Computed values

H/Ge(100)-(2×1) with H-Ge-Ge-H dimers, etch step (*Ge)2GeI2 + HI(g) → (*Ge)GeI3 + *GeH (HI breaking the Ge-Ge back bond; once the site has reacted with 1 HI), periodic slab with a lateral area of 1.28 nm²
functional: r2SCAN+rVV10
Ge-I distance at the transition state (a bond that the reaction forms): 3.67 Å
Ge-H distance at the transition state (a bond that the reaction forms): 1.87 Å
iodine–hydrogen separation in the transition state for the bond that breaks: 2.47 Å
TS bond distance of the Ge–Ge bond cleaved in the reaction: 3.11 Å
transition-state imaginary frequency ν‡ (lower limit): 290 cm⁻¹